formula, space group, functional, result
rhombohedral Th2CN, R-3m, DFT-r2SCAN, "intraband plasma energy at the r2SCAN level 4.84 eV; ρ(300 K) for 8 nm × 8 nm wire from r2SCAN 41.4 uOhm cm; ρph(77 K) from Ziman's formula with r2SCAN 2.39 uOhm cm; r2SCAN Drude scattering time τ at 300 K 8.0 fs; r2SCAN relative temperature coefficient of the electron-phonon resistivity, d(ln ρ)/dT, at 300 K 0.413 % per K; ρ_max/ρ_min over crystal directions in r2SCAN 1.23"
orthorhombic Y4O4S3, Amm2, r²SCAN+rVV10, density ρ 4.66 g/cm3; signed distance to the hull of all other phases (positive above) 24 meV atom⁻¹; atomisation energy per atom 6.67 eV per atom